hydroxyl-covered anatase TiO2(001) with a terminal OH density of 4.7 × 10¹⁴ cm⁻², Cl atom (in AlCl2; bonded to Al; accepting an H bond from O; one of 2 alike) of the adsorbed product of the step O-H* + AlCl3 → O-AlCl2* + HCl, at a coverage of 0.78/nm² / r²SCAN ΔSCF on r²SCAN+rVV10 geometries (remark: not checked against measurements; the real surface's full reconstruction is left out; the product may have lower forms) / Cl 2p3/2 XPS chemical shift referenced to the Cl atom bonded to Al in the free AlCl3 molecule: -2.00 eV / Cl 2p3/2 CLS in the initial-state approximation, relative to Cl bonded to Al in isolated AlCl3 molecules: -0.80 eV / core-hole screening part of the Cl 2p3/2 CLS relative to Cl bonded to Al in an isolated AlCl3 molecule: -1.20 eV
adsorbate-free Rh (111) facet, Cl atom (bonded to Ta) of intact adsorbed TaCl5, at a coverage of 1.01/nm² / r²SCAN ΔSCF on r²SCAN+rVV10 geometries (remark: not checked against measurements; a charge-transfer final state, so the main line may lie higher) / ΔEB(Cl 2p3/2) + Φ(adsorbate-free surface), relative to the average over 5 Cl bonded to Ta in gaseous TaCl5: -3.09 eV / final-state (screening) part of the Cl 2p3/2 shift (relative to Cl bonded to Ta in gaseous TaCl5, a mean over 5 such atoms, after adding the adsorbate-free surface's work function): -1.94 eV